Compound, Case, Theory, Remark, Segregation energy from a substitutional site in bulk RuAl (negative if bound) (most stable site) [eV]
Σ3 (111)[1-10] symmetric tilt CSL boundary in CsCl-type RuAl with Al substituted by Ge, Γ = 1/0.62 atoms/nm², RPBE, not checked against measurements, -0.02